Formula; Space group; Functional; Formation energy [eV/atom]; measured
Lu2Ge2O7 (lutetium digermanate); C2/m; r²SCAN; -2.79; -
PdPt2Te6; P-31m; r2SCAN+rVV10; -0.40; -
AgSi31; Cm; r²SCAN; 0.09; -
Ba5CaMo4O18; C2; HSE06; -2.54; -
K3BiCd2O6; C2/m; r²SCAN; -1.43; -
Ga31RuSb8As24; Cm; r2SCAN+rVV10; -0.32; -
orthorhombic Y2TiO5; Pnma; HSE06; -3.60; -
RhLaI; P-3m1; r2SCAN+rVV10; -1.21; -
Gd2Si; I4/mcm; r²SCAN; -0.63; -
Sr2MgWO6 (strontium magnesium tungstate); I4/m; HSE06; -2.80; -
LaGeBO5 (LBGO); P31; HSE06; -2.67; -
Ga2HgS2; R-3m; rev-vdW-DF2; -0.52; -
quadruple perovskite Cr4Mn3LaO12; -; r2SCAN+U; -2.48; -
Be2Hf; P6/mmm; r2SCAN+rVV10; -0.19; -
Zn2Eu2As3; C2/m; r2SCAN+rVV10; -0.99; -
Ca2SiS4 (calcium thiosilicate); Pnma; r²SCAN; -1.77; -
InNi2Gd2; Cmmm; r²SCAN; -0.48; -
Mg2CaAs2; P-3m1; r²SCAN; -1.14; -
NaBi3O4I2; Amm2; HSE06; -1.17; -
GaNi2Sc; P63/mmc; r²SCAN; -0.57; -
Ag2ZnSnS4; Pc; HSE06; -0.50; -
Al2W3O12; Pbcn; r²SCAN; -2.59; -
Ga2ZnGeN4; I-42m; r2SCANh; -0.51; -
YGd3O6; Ia-3; r²SCAN; -3.76; -
Au2La6C; P21/c; r²SCAN; -0.49; -
ZnAl2Se4 (zinc aluminum selenide); I-4; r²SCAN; -0.99; -
Re2KO4F7; P2/c; r2SCAN+rVV10; -2.36; -
rock salt magnesium monosulfide; Fm-3m; HSE06; -1.59; formation enthalpy -346 kJ/mol, or -1.793 eV/atom (298.15 K)
LaBiO3; R3c; B3LYP; -2.44; -
La3HgO2; Immm; r²SCAN; -2.25; -
TbNbRu2; P4/mmm; r²SCAN; -0.38; -
orthorhombic ZnGeN2; Pna21; r2SCANh; -0.35; -